DFT results

According to PBEsol+SOC, Na2AlInH8 in Amm2 (remark: doubtful: it includes the strain energy of another functional's geometry) has a formation energy referenced to the Cmcm phases of NaInH4 and NaAlH4 of 1.952 meV per atom.
At the SevenNet-l3i5+D3(BJ) (machine-learned potential) level, LaFBrI in R3m shows a single-crystal elastic constant C44 of 3.40 GPa and a ν (Hill average) of 0.310.